[rev-vdW-DF2//r2SCAN+rVV10] (10-10) face of α-quartz SiO2 carrying 7.6 vicinal silanol groups per nm², etch step (*O)SiF3 + HF(g) → *OH + SiF4(g) (HF breaking the last Si-O back bond; once the site has reacted with 2 HF), 1.31 nm² surface cell (remark: not checked against measurements): binding energy of the reactant to the surface (negative if bound) = -0.57 eV, E(separated products) − E(separated reactants) = -0.30 eV, relative energy of the adsorbed product state (separated reactants = 0) = -0.52 eV, E_des of the gaseous product = 0.23 eV